{"compound": "parallel bilayer of boron phosphide sliding from Ab Bc to Ab Ca stacking", "system": "stacking sequence read from the bottom up, capital letters denote anions", "method": "r2SCAN+rVV10", "remark": "not checked against measurements", "2D elastic constant C11 of one layer [N/m]": 154.1, "2D elastic constant C12 of one layer [N/m]": 39.8}
{"compound": "an antiparallel bilayer of Bi2SeTe2 sliding from AbCaB CbAcB to AbCaB AcBaC stacking", "system": "sites lettered from the bottom, anions in capitals", "method": "LDA", "remark": "not checked against measurements", "2D elastic constant C11 of one layer [N/m]": 63.7, "2D elastic constant C12 of one layer [N/m]": 16.3}
{"compound": "bilayer MoSSe along the AbA BcB → AbA CaC sliding path (bottom layer Se-Mo-S, top layer S-Mo-Se, read upward)", "system": "strain: +2% biaxial, stacking order: bottom → top, anions: uppercase", "method": "LDA", "remark": "not checked against measurements", "2D elastic constant C11 of one layer [N/m]": 116.5, "2D elastic constant C12 of one layer [N/m]": 26.4}